DFT results

HSE06 run on N vacancy with added F near the interface of Si3N4 on the polar faces of GaN, interface 1 between GaN (Ga face, (0001)) and amorphous Si3N4, 3.4 Å into the Si3N4 (remark: one site in one model; not checked against measurements) finished: energy of reaction for passivation, with the atomic chemical potential fixed by F2 molecules and E_F at the centre of the GaN band gap (negative if energy is released) = -4.45 eV, ΔE_r of passivation by HF releasing 1/2 H2 (ΔE_r < 0 exothermic), E_F = midgap of GaN = -1.54 eV
HISS run on substitutional tin (Sn_Ga) with additional fluorine near the a-HfO2/a-InGaZnO4 heterointerface, a-InGaZnO4 side of interface 1, d = 2.9 Å (remark: one site in one model; its depth differs with its charge; not checked against measurements) finished: reaction energy for defect passivation using F2 molecules as source or sink of atoms, Fermi level at the middle of the amorphous InGaZnO4 band gap (exothermic negative) = -2.18 eV, E_reaction (passivation by HF, −1/2 H2) at E_F = E_midgap of a-InGaZnO4, negative for exothermic = 0.86 eV